Simulation summary

aqueous reaction in which the HO2⁻ anion oxidizes the silicon–germanium bond of the SiGe model cluster Si(GeH3)2F-GeH3, stepwise oxidation mechanism, 3 additional explicit waters, etchant concentration 1 mol/L; PBE0-D3(BJ)/SMD//B3LYP-D4 (remark: this method missed its lab check; the change with temperature is unreliable; rough, as its top isn't a saddle; ωB97M-V's barriers for Ge and SiGe are far above those from measured etch rates); base-10 logarithm of the per-bond Eyring rate in s⁻¹ at 80 °C and an etchant concentration of 1 mol L⁻¹: 6.8
gas-phase reaction RuCpEt(CO)2 + H2 → RuCpH(CO)2 + C2H6; ωB97M(2)//PBE0-D3(BJ) (remark: not checked against measurements); heat of reaction at 298 K (ΔH, negative if exothermic): -75.8 kJ/mol
OH-containing amorphous SiO2 (OH/Si molar ratio 1/6, cell composition Si36O75H6), reaction Si-O + H2 → Si-H + H-O of one molecule with one Si-O bond, average of 3 typical bonds; rev-vdW-DF2 on r2SCAN+rVV10 geometries (remark: the same calculation in r2SCAN+rVV10 missed its lab check on reaction energies; the glass is a bond-switching model); reaction energy relative to the gas-phase molecule and the pristine glass (negative = exothermic): 1.20 eV
ZnInGaO4 (space group R3m, #160), Mn at the Ga position (Mn(Ga)); r2SCAN with HSE06 band edges (remark: a further charge may be stable; this method missed its lab check); lowest thermodynamically stable charge state: 0.00 e
a-InGaZnO (In:Ga:Zn = 1:1:2), O atom (bonded to 1 In and 2 Ga; 3.11 Å from the defect) at an O vacancy holding two H (charge 0; as two H on metals; the missing O was bonded to 1 In and 3 Zn; nearest metals Zn at 1.8 Å, In at 2.1 Å, Zn at 2.1 Å, Zn at 2.6 Å and Zn at 3.5 Å); HSE06 on r2SCAN geometries (remark: such values missed their lab check; a learned potential made the glass); ¹⁷O QCC (C_Q): -4.34 MHz
InP (F-43m) with Si on 6.25% of the P sites (1.2×10²¹ cm⁻³), periodic array of neutral dopants, at the undoped r2SCAN+rVV10 lattice, no spin-orbit coupling; TASK on r2SCAN geometries (remark: not checked against measurements); hole Fermi energy measured down from the top of the valence band: 0.234 eV; CBM position above EF: 1.966 eV
interstitial Si near the interface of SiO2 on Si3N4, 6.6 Å into the amorphous Si3N4 from interface 2, bonded to 4 N at charge +4, bonded to 1 H + 2 N + 1 Si at charge -2, Fermi level at the VBM of amorphous Si3N4, against Si; DFT (r2SCAN) (remark: one site in one model; probably a metastable form; the defect moves or rebonds away from this site; not checked against measurements); E^f (q = +1): -0.83 eV
the gas-phase dissociative ionization e⁻ + TiCl3(OPh) → TiCl3⁺ + OPh + 2 e⁻; B2GP-PLYP-D3(BJ)//ωB97X-D3(BJ) (remark: not checked against measurements; spin-contaminated); thermodynamic energy threshold E_thr at 0 K: 12.46 eV
gas-phase ligand exchange between SiH2I2 and SiH2Cl2 to form SiHClI2 and SiH3Cl; ωB97X-D3(BJ); interatomic distance R(Si-Cl) of the newly created bond in the first product: 2.03 Å; Mayer's bond order for the new silicon-chlorine bond in the first-listed product: 1.21; Hirshfeld partial charge on the Si atom of the first product: 0.25 e; r(Si–H) for the bond formed in the second product: 1.48 Å; MBO(Si–H) for the new bond in the second product: 0.95; Hirshfeld charge on Si in the second product: 0.34 e
reaction SiCl4* → SiCl3* + Cl* on Si-terminated tetragonal MoSi2(112) precovered with 3.2 CH per nm², slab cell with a surface area of 1.24 nm²; harmonic transition-state theory on r2SCAN+rVV10//rev-vdW-DF2 (remark: the same calculation in rev-vdW-DF2 missed its lab check on clean surfaces' barriers; the saddle is mainly another motion than the bond's breaking); log10(kf/s⁻¹) at 200 °C: 7.1; log10(kf/s⁻¹) at 300 °C: 8.0; log10(kf/s⁻¹) at 400 °C: 8.7; 300 °C reverse rate constant per site at unit coverages, log10(k/s⁻¹): -8.7; log10(sr) at 300 °C, with sr the reactive sticking coefficient without blocking by the layer: -3.7
gaseous CFClBrI, name: bromochlorofluoroiodomethane; ωB97M-V//ωB97X-D3(BJ) (remark: not checked against measurements); EA (vertical): 0.52 eV; EA (adiabatic): 1.62 eV; vertical detachment energy of the anion: 2.80 eV
Mg at the Cu/TaN coincidence phase boundary, (111) plane of Cu against the N-terminated (0001) plane of WC-type TaN, Cu-site substitutional solute 0.8 Å off the interface plane, 1 solute per 0.66 nm², 4:3 surface-cell ratio, 30° in-plane rotation, TaN under -0.6% and -0.6% strain; DFT (r2SCAN) (remark: not checked against measurements; an idealized interface, with no sites tried inside the TaN); E_seg vs. substitutional solute in bulk Cu (E_seg < 0: segregation favored): -1.16 eV
Si-I, Ag on a lattice site (Ag(Si)), spin-polarized, total moment 2 μB at charge state +1 and 1 μB at charge state 0; DFT (r2SCAN) (remark: the spin is unsure; such values missed their lab check); Franck–Condon relaxation energy in charge state +1 after a vertical transition from charge state 0: 0.03 eV; HR factor, q = +1, starting at the q = 0 geometry: 1.7; energy of the effective phonon mode at charge +1, 1D configuration coordinate for the +1/0 transition: 19 meV; Franck–Condon relaxation energy in charge state 0 after a vertical transition from charge state +1: 0.03 eV; HR factor, q = 0, starting at the q = +1 geometry: 1.9; energy of the effective phonon mode at charge 0, 1D configuration coordinate for the +1/0 transition: 18 meV
CoCl2(10-14) surface, top Co atom (originally bonded to 5 Cl) carrying 2 CH3CN, 1.49 nm² slab cell; r2SCAN+rVV10; Bader charge of the Co atom: 1.32 e; net Bader charge of all ligands: 0.10 e; displacement of the Co atom away from the surface: 0.30 Å; shortest Co–surface bond length: 2.36 Å; number of remaining Co–surface bonds: 4
β-Si3N4 (space group P63/m, #176), Si vacancy (V(Si)), charge -1, spin 1/2, about C1 symmetry, nucleus: N with 3 Si at 1.74 to 1.75 Å, 2.59 Å from the atom with the most spin; r2SCAN on HSE06 geometries; ¹⁴N NQCC: -1.78 MHz; Voronoi spin population of the atom: 0.103 electrons
amorphous In-Ga-Zn oxide (In:Ga:Zn = 1:3:6), O atom (bonded to 1 In and 2 Zn at 1.89 to 2.05 Å), defect-free, quenched sample 4; HSE06 on r2SCAN geometries (remark: such values missed their lab check; a learned potential made the glass; the sign means little, as η is near 1); ¹⁷O QCC (C_Q): -3.97 MHz
B/Gd co-substituted wurtzite AlN with cation-site fractions of 16.7% B and 16.7% Gd, stress-free, Al32B8Gd8N48 SQS supercell, one configuration, monodomain; r2SCAN+rVV10; clamped-ion piezoelectric constant e33: -0.47 C/m2; piezoelectric tensor component e33, internal-displacement contribution: 2.08 C/m2; C33 at fixed internal atomic coordinates: 443 GPa
isolated neutral Mg–Cl diatomic system, lowest electronic state found, unrestricted calculation; scalar-relativistic r2SCAN; N↑ − N↓ at 0.4 Å separation: 3; N↑ − N↓ at 0.45 Å separation: 1; N↑ − N↓ at 0.5 Å separation: 1; N↑ − N↓ at 0.6 Å separation: 1; N↑ − N↓ at 0.7 Å separation: 1; N↑ − N↓ at 0.8 Å separation: 1
1,3-cyclohexadiene adsorbed on Ni(111), chd: 1,3-cyclohexadiene; detailed balance with unit sticking on rev-vdW-DF2 (remark: this method missed its lab check on binding energies); desorption rate constant at 200 °C, log10(k/s⁻¹): -1.3; desorption rate constant at 300 °C, log10(k/s⁻¹): 2.0; desorption rate constant at 400 °C, log10(k/s⁻¹): 4.3
a-InGaZnO (In:Ga:Zn = 5:1:6), Zn atom (bonded to 5 O; to 4 O without the defect; 3.72 Å from the defect) at an O vacancy holding one H (charge -1; as H on metal; the missing O was bonded to 4 In; nearest metals In at 1.7 Å, In at 2.2 Å, In at 2.3 Å, In at 2.6 Å and In at 3.7 Å); DFT (r2SCAN) (remark: such values missed their lab check; a learned potential made the glass; it may ionize in a larger cell; metals trap two of the electrons, and in HSE06 such forms are almost never as stable as charge +1); ⁶⁷Zn quadrupole coupling C_Q (eQV_zz/h): -26.0 MHz; asymmetry parameter η of the electric field gradient tensor: 0.66
dissociative electron attachment to gas-phase SeO2Br yielding Br⁻ and SeO2; r2SCAN-D4//ωB97X-D3(BJ) (remark: not checked against measurements); thermodynamic energy threshold E_thr at 0 K: -2.78 eV
gaseous WCl(NH2)⁺, quartet, cation of: amidochlorotungsten; PBE0-D3(BJ)//ωB97X-D3(BJ) (remark: the doublet is spin-contaminated, so the true gap may differ much); electronic energy of the S = 1/2 state relative to the S = 3/2 state: 0.61 eV
zinc blende Ge0.5Si0.5, Ir at the Si position (Ir(Si)); DD-RSH-CAM (remark: spin-orbit coupling matters here, and is left out; less sure for a partly filled d or f shell); charge-state transition level (+/0) referenced to the VBM: 0.42 eV; charge-state transition level (+/0) under the CBM: 0.59 eV; charge-state transition level (0/-) referenced to the VBM: 0.78 eV; charge-state transition level (0/-) under the CBM: 0.23 eV
amorphous In-Zn oxide (In:Zn = 1:5), O atom (bonded to 2 In and 2 Zn; 3.46 Å from the defect) at an O vacancy (charge 0; the missing O was bonded to 4 Zn; nearest metals Zn at 1.7 Å, Zn at 1.9 Å, Zn at 2.1 Å, Zn at 2.8 Å and Zn at 2.9 Å); HSE06 on r2SCAN geometries (remark: such values missed their lab check; a learned potential made the glass; it may ionize in a larger cell); ¹⁷O QCC (C_Q): 1.91 MHz